{"formula": "Cu (copper)", "sg": "Fm-3m", "case": "foreign Ge atom on the (111) crystal face, stepped (332) slab, no reconstruction, step type: B (close-packed, triangular microfacet), terrace width: 11.7 Å, coverage: 1 Ge per 7.6 Å of step, adatom site: terrace hcp", "xc": "GGA-PBEsol", "height above the unrelaxed terrace [Å]": 1.79, "shortest Ge-Cu distance [Å]": 2.36}
{"formula": "Al (aluminium)", "sg": "Fm-3m", "case": "foreign Cu atom on the (111) crystal face, stepped (332) slab, no reconstruction, step type: B (close-packed, triangular microfacet), terrace width: 13.1 Å, coverage: 1 Cu per 8.5 Å of step, adatom site: terrace hcp", "xc": "GGA-PBEsol", "height above the unrelaxed terrace [Å]": 1.61, "shortest Cu-Al distance [Å]": 2.37}